Calculated properties

formula; case; method; remark; result
amorphous SiO2 with 4.1 OH per nm²; "reaction CH3O3S* + H* → MeSO3H at a full inhibitor layer of methanesulfonic acid (bound by MeSO3H + OH* → CH3SO3* + H2O; 3.4 per nm²), 1.45 nm² cell"; rev-vdW-DF2//r2SCAN+rVV10; "r2SCAN+rVV10 missed its lab check on layers' densities and losses; one patch of a glass that a learned potential made; the products lie above the transition state; the slab has a lower form"; reaction barrier 0.97 eV
Si(100)-(2×1), with one H on each dimer atom; etch step (*Si)2(*SiH)SiF + HF(g) → (*Si)(*SiH)SiF2 + *SiH (HF breaking the Si-Si back bond), 1.18 nm² cell; ωB97M-V//r2SCAN+rVV10 with a CCSD(T) cluster correction; r2SCAN+rVV10 missed its lab check on barriers; "activation energy from the adsorbed state 1.91 eV; TS energy relative to separated reactants 1.57 eV; energy barrier for the back reaction 2.36 eV"